{"formula": "zincblende GaAs", "sg": "No. 216", "xc": "DFT (r2SCAN)", "d_As–Ga (4 nearest Ga) [angstrom]": 2.46, "k_stretch(As–Ga) for the 4 nearest Ga atoms [eV/Å²]": 5.9}